HSE06-D3(BJ)//r²SCAN+rVV10 run on Ge(110) with a full layer of H, one on each top Ge atom, etch step (*Ge)(*GeH)GeF2 + F(g) → (*GeH)GeF3 + *Ge• (F• breaking the Ge-Ge back bond; once the site has reacted with 1 HF), cell area 1.36 nm² (remark: not checked against measurements) finished: ΔE from the separated reactants to the product = -3.35 eV
HSE06 hybrid DFT run on HfZrO4 (Pc), Y on Hf's site next to a vacancy of O, an ordered alloy, in its lowest form at each charge (remark: not checked against measurements) finished: defect relaxation volume for q = 0 = 4.4 Å³
HSE06-D3(BJ)//r²SCAN+rVV10 run on otherwise clean InN(10-10), reaction C2H5* + H* → C2H6(g) (recombinative desorption) at two bonded surface atoms (In-C2H5 and N-H), 1.61 nm² cell (remark: r2SCAN+rVV10 missed its lab check on barriers) finished: Ea = 2.46 eV, energy barrier of the reverse surface reaction, from adsorbed products = 1.08 eV
r²SCAN+rVV10 run on polar orthorhombic HfO2 (space group 29) with cation-site Sc at 12.5% and compensating O vacancies on 3.12% of the O sublattice, (001) film with εxx = εyy = 0% in the film plane, one Hf28Sc4O62 SQS supercell, all polar units switched together via the tetragonal phase (remark: this method missed its lab check; the tetragonal structure is distorted; real films switch at far lower fields) finished: intrinsic coercive field from the maximum slope of the switching path, forward = 14.7 MV/cm, Ec,int from the path's maximum slope, backward direction = 12.3 MV/cm
LAK on r²SCAN geometries run on amorphous In-Ga oxide (In:Ga = 1:2), O atom (bonded to 3 In and 1 Ga; 3.63 Å from the defect) at interstitial H (charge -1; as a hydroxyl; nearest metals Ga at 2.4 Å, Ga at 2.6 Å, In at 2.6 Å, Ga at 2.7 Å and In at 3.0 Å) (remark: such values missed their lab check; a learned potential made the glass; metals trap two of the electrons, and in HSE06 such forms are almost never as stable as charge +1) finished: electric quadrupole coupling constant C_Q of the O-17 nucleus = -2.58 MHz
r²SCAN+rVV10 run on In2O3 glass, reaction In-O + H2 → In-H + H-O of one molecule with one In-O bond, at one 2.13 Å bond picked for a low transition state, with the attacked In bonded to 5 O, and the leaving O to 4 In at angles of 102°, 112° and 141° to the bond, at the transition state (remark: a learned potential made the glass; other bonds change too; reducing the cations instead may be far more favourable) finished: imaginary wavenumber ν̃‡ with the spectator glass atoms fixed = 277 cm^-1, leaving-group distance d(In–O_lg) at the attacked In = 3.46 Å, r(In_attacked–H_mol) for the molecule's attacking atom = 2.66 Å, interatomic distance between the reacting molecule's attacking H and the migrating H = 0.76 Å, distance between the leaving O and the transferred H = 1.85 Å
r2SCAN meta-GGA run on NbC (Fm-3m), Sb migration by the interstitial mechanism finished: QTAIM (Bader) net atomic charge of Sb at the saddle point = 0.56 e, magnetic moment of Sb at the transition state = 0 Bohr magnetons, relaxation volume at the saddle point = 32.2 Å³, shortest Sb-C interatomic distance at the saddle point = 2.09 Å, shortest Sb-Nb interatomic distance at the saddle point = 2.41 Å
transition-state theory on RPBE//r²SCAN+rVV10 run on GaSb (110) surface, otherwise clean, reaction PH3(g) + CH3* → PH2* + CH4(g) (exchange with a surface group; the molecule's H atom bonds to the surface group's C atom, and the rest of the molecule stays on the surface) at a surface Ga atom, Sb-H at a neighbouring site, 1.58 nm² periodic surface cell (remark: not checked against measurements) finished: lg(r/s⁻¹) per free surface site, gas → TS, 1 Torr, 400 °C = -6.8, lg(r/s⁻¹) per free surface site, gas → TS, 1 Torr, 550 °C = -5.2, lg(r/s⁻¹) per free surface site, gas → TS, 1 Torr, 700 °C = -4.1
PW6B95-D3(BJ)//ωB97X-D3(BJ) run on gas-phase CH3OH activation by Ru(CH2CHCHCH2)(CO)2 through oxidative addition to yield RuH(CH2CHCHCH2)(CH3O)(CO)2 (remark: the same calculation in ωB97M-V missed its lab check on transition metals' reaction enthalpies; a species has a lower, rearranged form) finished: ΔrH(298 K) = 10.4 kJ/mol
r2SCAN meta-GGA run on Os (P6_3/mmc, hexagonal), V solute atom at an Os lattice site near the I2 SF on (0001) finished: vanadium Bader net charge at the nearest site to the fault plane = 1.26 e, dNN(V), site closest to fault plane = 2.666 Å, Bader charge on V in the bulk-like region far from the fault = 1.26 e, distance between V and its closest neighboring atom, far from the fault = 2.661 Å, relaxation volume far from the fault = -0.8 Å³
HISS run on interstitial-type H defect near the boundary of non-crystalline La2O3 on non-crystalline SiO2, 4.2 Å inside a-SiO2 from interface 1, coordinated by 1 O (q = +1) or 1 Si (q = -1), EF = EV of a-La2O3, H2 molecule reference (remark: one site in one model; not checked against measurements) finished: E_form(q = 0) = 2.26 eV
r2SCAN meta-GGA run on amorphous In-Ga-Zn-O (In:Ga:Zn = 1:4:1), O atom (bonded to 1 In and 2 Ga; to 1 In and 3 Ga without the defect; 2.90 Å from the defect) at an O vacancy holding two H (charge 0; as two H on metals; the missing O was bonded to 1 In, 1 Ga and 1 Zn; nearest metals Ga at 1.7 Å, Zn at 2.1 Å, In at 2.3 Å, Ga at 3.3 Å and Ga at 3.7 Å) (remark: such values missed their lab check; a learned potential made the glass) finished: electric quadrupole coupling constant C_Q of the O-17 nucleus = 3.10 MHz, quadrupole asymmetry parameter η = 0.35
binary-encounter-Bethe (BEB) theory on G0W0 levels//ωB97X-D3(BJ) run on gaseous POCl2, name: dichlorooxophosphorus (remark: this method missed its lab check) finished: peak electron-impact total ionization cross section (TICS) = 10.8 Å²
BEEF-vdW on rev-vdW-DF2 geometries run on bare Ta(110), ordered monolayer of the carboxylic acid C12H25NO2 (R-COOH → RCOO* + ½ H2, R = 11-aminoundecyl), 3.72 molecules per nm², 2 per cell (remark: this kind of calculation missed its lab check; such changes were mostly too negative; a carboxylate has bent over, and binds through its carbon too) finished: work function shift ΔΦ on coating = -1.24 eV
r²SCAN ΔSCF run on amorphous In-Ga-Zn oxide (In:Ga:Zn = 3:2:1), O atom (of a hydroxyl; neighbours Ga at 2.02 Å (which has 5 O), In at 2.16 Å (5 O), In at 2.27 Å (6 O); H at 0.996 Å; 1.0 Å from the defect) at an O vacancy holding two H (charge +2; as one H on metal and a hydroxyl; the missing O was bonded to 2 In, 1 Ga and 1 Zn; nearest metals Zn at 1.8 Å, Ga at 1.9 Å, In at 2.8 Å, In at 2.8 Å and In at 3.2 Å) (remark: a learned potential made the glass; without the cell's charged background, about 0.2 eV higher per unit of positive charge) finished: oxygen 1s core-level binding energy minus its mean value in the film without defects = 1.79 eV
r2SCAN meta-GGA run on substitutional S on the Al sublattice at the Al3Sc(111)/N-terminated wurtzite AlN(000-1) coincidence interface, solute occupying the most compressed Al site, one per 1.16 nm², surface cells matched 4:13, rotated by 13.9°, AlN strained 3.2% and 3.2% (remark: not checked against measurements; an idealized interface, with no sites tried inside the AlN) finished: energy of the segregated solute minus that of the solute on a substitutional site in bulk Al3Sc = -0.73 eV